Computed values

BaSb2 (P2_1/m, no. 11), (001)-plane biaxial strain: +1.5% / r²SCAN / near-Fermi-level density of states (DOS, window half-width ≈ 0.2 eV): 0.108 states/eV per atom / strain energy E_s: 2.966 meV per atom / average in-plane normal stress (+ tensile, − compressive): 0.860 GPa
Ca2ZnBi2 (Ibam, no. 72) / r²SCAN / near-Fermi-level density of states (DOS, window half-width ≈ 0.2 eV): 0.064 states/eV per atom
Hf2CSi (Pmmn, no. 59), at p = 3 GPa / r²SCAN / near-Fermi-level density of states (DOS, window half-width ≈ 0.2 eV): 0.211 states/eV per atom
AlSb (Cmcm, no. 63), uniaxial strain ∥ [010]: -3% / PBE / near-Fermi-level density of states (DOS, window half-width ≈ 0.2 eV): 0.364 states/eV per atom / strain energy E_s: 2.131 meV per atom / σ (uniaxial, tension positive): -1.007 GPa
LiMg2Hg (Fm-3m, no. 225) / r²SCAN / near-Fermi-level density of states (DOS, window half-width ≈ 0.2 eV): 0.240 states/eV per atom / ⟨v_F⟩: 11.65 10⁵ m/s
Zn3Sn (I4/mmm, no. 139) / AM05 / near-Fermi-level density of states (DOS, window half-width ≈ 0.2 eV): 0.311 states/eV per atom / ⟨v_F⟩: 14.89 10⁵ m/s
antiperovskite Sc3SnC / PBEsol / near-Fermi-level density of states (DOS, window half-width ≈ 0.2 eV): 0.486 states/eV per atom / Hill shear modulus: 88.43 GPa / polycrystalline Young's modulus (Hill): 209.1 GPa / elastic modulus C11: 244.6 GPa / elastic modulus C12: 42.43 GPa / elastic modulus C44: 80.86 GPa
SbGa2AlN4 (P-42m, no. 111) / PBEsol / near-Fermi-level density of states (DOS, window half-width ≈ 0.2 eV): 0.274 states/eV per atom
Ta3Re7 (P3m1, no. 156), lattice fixed to that of Mo3Re7 / PBEsol (remark: doubtful: the average over energy may be far from the value at the Fermi level itself, and can even change the other way) / near-Fermi-level density of states (DOS, window half-width ≈ 0.2 eV): 0.965 states/eV per atom
ordered MnS0.5Se0.5 (R-3m, no. 166), +3.6% biaxial strain in (11-20), no Poisson relaxation / PBEsol (remark: not the ground state) / near-Fermi-level density of states (DOS, window half-width ≈ 0.2 eV): 0.570 states/eV per atom / ⟨v_F⟩: 4.758 10⁵ m/s / spin polarization P close to the Fermi level: -12.00 % / maximum spin magnetic moment on a single atom: 3.925 Bohr magnetons / strain energy E_s: 17.85 meV per atom / average in-plane normal stress (+ tensile, − compressive): 4.689 GPa
RhCo (R-3m) / PBE / near-Fermi-level density of states (DOS, window half-width ≈ 0.2 eV): 1.495 states/eV per atom / ⟨v_F⟩: 3.478 10⁵ m/s / spin polarization P close to the Fermi level: -30.73 % / maximum spin magnetic moment on a single atom: 1.868 Bohr magnetons / total energy with respect to the P-6m2 structure: 28.59 meV per atom
Fe6GaSn (P-6m2, no. 187), non-spin-polarized / PBEsol / near-Fermi-level density of states (DOS, window half-width ≈ 0.2 eV): 2.558 states/eV per atom / energy relative to the ferromagnetically initialized state: 337.4 meV per Fe atom